Simulation summary

Q: What does r2SCAN-L give for ZrTa2MoS8 (Pmm2)?
A: The average DOS within approximately ±0.4 eV of the Fermi level is 0.496 states/eV per atom and the maximum atom-resolved spin moment is 0.006 μB.

Q: What does HSE06 hybrid DFT give for a Ga substitutional on Cu in Pd6AuCu2Sn3 (Pmmm) (25% Ga doping)?
A: The average DOS within approximately ±0.4 eV of the Fermi level is 0.329 states/eV per atom.